Computed values

## RuSi [Pm3̄m, cubic], vacancy-mediated yttrium diffusion, substitutional on the Si site, paired with V_Si
r²SCAN results
Bader charge on Y at the saddle point: 1.52 e
Y magnetic moment at the saddle point: 0 μ_B
V_rel (saddle point): 10.3 Å³
nearest yttrium-ruthenium distance at the transition state: 2.48 angstrom
nearest yttrium-silicon distance at the transition state: 3.21 angstrom

## lone Y adatom on a suspended h-BN sheet, one layer thick, with one SW defect, adsorbed from above
r2SCAN+rVV10 results
remark: the atom heals the defect
QB(Y): 1.05 e
Hirshfeld atomic spin moment, Y: 0.86 μ_B
net magnetic moment (spin): 1 μ_B
shortest Y-N distance: 2.39 angstrom
shortest Y-B distance: 2.40 angstrom